DFT results

Q: What does PBEsol ΔSCF on r2SCAN+rVV10 geometries give for a surface Hf atom (bonded to 5 O and F, and to 2 F of the adsorbate; 1.4 Å below the adsorbate-free surface's top heavy atom) beside reacted F2 (split into 2 × F (on Hf)) on surface-fluorinated monoclinic HfO2(001) bearing 7.6 bridging fluorine atoms per square nanometer (adsorbed at an areal density of 0.95/nm²) (remark: its lab check passed, but had no case like this; one of several forms of this termination; the surface is metastable, as it has a lower form; other products may be lower; less sure for a transition metal in a compound)?
A: The core-level Hf 4f7/2 binding-energy shift (relative to the substrate's own line) is 0.18 eV.